According to ωB97M-V//ωB97X-D3(BJ), gaseous CuCl(NCMe) (name: (acetonitrile)chlorocopper) (remark: not checked against measurements; unsure, as CCSD(T) disagrees; the double hybrid and the other functionals disagree) has an IE_ad of 8.71 eV.

According to PBE0-D3(BJ)//ωB97X-D3(BJ), gaseous CH2SH (name: sulfanylmethyl radical) has an IE_ad of 7.68 eV.

According to ωB97M-V//ωB97X-D3(BJ), gaseous InMe2(NHMe2) (name: (dimethylamine)dimethylindium) (remark: not checked against measurements) has an IE_ad of 4.93 eV.

At the B2GP-PLYP-D3(BJ)//ωB97X-D3(BJ) level, gaseous TiF4 (name: titanium tetrafluoride) (remark: not checked against measurements) shows an IE_ad of 14.41 eV, a vertical electron affinity of 0.59 eV, an EA_adiab of 1.63 eV and an anion VDE of 2.57 eV.

At the ωB97M-V//ωB97X-D3(BJ) level, gaseous Ru(EtCp) (name: (ethylcyclopentadienyl)ruthenium) (remark: not checked against measurements) shows an IE_ad of 5.52 eV and a vertical electron affinity of 0.33 eV.

According to B2GP-PLYP-D3(BJ)//ωB97X-D3(BJ), gaseous BCl2(NEt2) (name: dichloro(diethylamino)borane) (remark: not checked against measurements) has an IE_ad of 8.90 eV.

At the PBE0-D3(BJ)//ωB97X-D3(BJ) level, gaseous O2 (name: oxygen) shows an IE_ad of 12.39 eV.

According to ωB97M-V//ωB97X-D3(BJ), gaseous IrMeCl (name: chloro(methyl)iridium) (remark: not checked against measurements; a ground state's spin is unsure) has an IE_ad of 8.63 eV, a vertical electron affinity of 1.60 eV and a vertical electron detachment energy of the rearranged anion of 2.62 eV.